First-principles data

| Compound | Space group | Theory | Result |
|---|---|---|---|
| C6H6Cl2HgN2O | P-1 | r2SCAN+rVV10 | distance between the nearest oxygen and hydrogen atoms 0.98 Å; distance between the nearest carbon and hydrogen atoms 1.08 Å; distance between the nearest carbon and nitrogen atoms 1.28 Å; distance between the nearest hydrogen and chlorine atoms 2.22 Å; distance between the nearest mercury and nitrogen atoms 2.37 Å; distance between the nearest mercury and chlorine atoms 2.45 Å |
| Ag4AuSn | Amm2 | r2SCAN | imaginary dielectric function ε2 (interband only) at 3 eV 6.7; imaginary dielectric function ε2 (interband only) at 5 eV 4.3 |